Simulation summary

With Ziman's formula (on r2SCAN's electron-phonon coupling, with PBEsol's spin-orbit correction), we obtain for TaBe2B2 (space group I4/mmm) a relative increase in electron-phonon resistivity with temperature at 300 K in r²SCAN (spin-orbit correction included, if any) of 0.481 % per K.
Calculations on La2SbS5(100) surface (space group Pbam, #55) with r2SCAN meta-GGA yield a surface energy per unit area of 0.44 J m⁻².
With r2SCAN meta-GGA, we obtain for Cs2Ti2O5 (cesium dititanate) (space group C2/m, #12) a mass density of 4.54 g/cc, a signed distance to the hull of all other phases (positive above) of -16 meV per atom and a cohesive energy per atom of 5.67 eV per atom.
With r2SCAN's bands fitted to HSE06's (with spin-orbit coupling), we obtain for Cu3La3Sb4 (space group I-43d, #220) an electronic band gap used (HSE06 hybrid functional, spin-orbit effects included) of 0.41 eV.
With G0W0@r2SCAN (with r2SCAN's spin-orbit coupling added), we obtain for matlockite-type lead bromofluoride a minimum vertical band gap from one-shot GW with spin-orbit coupling of 4.05 eV and a calculated ΔE_g (direct minus fundamental, SOC-corrected G0W0) of 0.00 eV.
With r2SCAN+rVV10, we obtain for CsBiMnCl6 (space group P312) a formation enthalpy of -1.63 eV per atom.
Calculations on IrSb2 (space group P21/c) with G0W0@r2SCAN yield an n-type Fermi surface complexity factor N_v*K* from G0W0 of 4.5, a smallest principal electron effective mass (G₀W₀) of 0.46 m0, a G₀W₀ conduction-band effective mass in the heavy-mass direction of 2.07 m0, an assured electron Fermi-surface complexity factor N_v*K* at the G₀W₀ level of 3.6 and an assured electron DOS mass m_de from one-shot GW of 2.07 m0.
Calculations on CrFeTeO6 (space group P-421m, #113) with r2SCAN meta-GGA yield a shear modulus μ of 106 GPa and a Young's modulus E of 272 GPa.